DFT results

amorphous magnesium-copper-silver (70 at.% Mg, 24 at.% Cu and 6 at.% Ag)
functional: DFT (r2SCAN)
remark: a learned potential made the glass
c$_{v}$ (harmonic, 100 K): 0.388 J/(g K)
c$_{v}$ (harmonic, 150 K): 0.499 J/(g K)
c$_{v}$ (harmonic, 200 K): 0.554 J/(g K)
c$_{v}$ (harmonic, 250 K): 0.583 J/(g K)
c$_{v}$ (harmonic, 300 K): 0.601 J/(g K)
c$_{v}$ (harmonic, 400 K): 0.619 J/(g K)

amorphous germanium-antimony-selenium-sulfur (16 at.% Ge, 21 at.% Sb, 40 at.% Se and 23 at.% S)
functional: r2SCAN+rVV10
remark: a learned potential made the glass
c$_{v}$ (harmonic, 100 K): 0.215 J/(g K)
c$_{v}$ (harmonic, 150 K): 0.261 J/(g K)
c$_{v}$ (harmonic, 200 K): 0.285 J/(g K)
c$_{v}$ (harmonic, 250 K): 0.298 J/(g K)
c$_{v}$ (harmonic, 300 K): 0.306 J/(g K)
c$_{v}$ (harmonic, 400 K): 0.315 J/(g K)

amorphous Si$_{33.8}$Al$_{7.4}$O$_{18.8}$N$_{40}$
functional: r2SCAN+rVV10
remark: a learned potential made the glass; this method failed its lab check; its conductivities tend to be low
thermal conductivity at room temperature from Allen-Feldman theory: 1.30 W/(m·K)
heat diffusivity at room temperature: 0.622 mm²/s

amorphous Hf$_{30.8}$Mg$_{3.8}$O$_{65.4}$
functional: r2SCAN with HSE06's shift
remark: a learned potential made the glass
theoretical Tauc bandgap E$_{g}$: 5.430 eV
refractive index n at λ = 633 nm: 2.080